{"formula": "Li24V8O31(O2)", "sg": "Cm", "xc": "DFT (r2SCAN)", "calculated bandgap energy [eV]": 3.12}
{"formula": "Be1 Ca7 La16 O48 Sn8", "sg": "#1", "xc": "hybrid DFT (HSE06)", "calculated bandgap energy [eV]": 5.52}